DFT results

Compound; Space group; Theory; Result
tetragonal Mg2 P2 Ru5 Si1; P4/mbm; HSE06; calculated band gap 0.0 eV
trigonal Ga2 Ir2 La1 Sr1; P-3m1; r2SCAN; resistivity times mean free path along worst axis 26.1 ×10⁻¹⁶ Ω m²